First-principles data

crystal & space group & case & method & m_e* [m_0] \\
\hline
strontium monosulfide & Pm-3m & at 4.5 GPa & GGA-PBEsol & 0.30 \\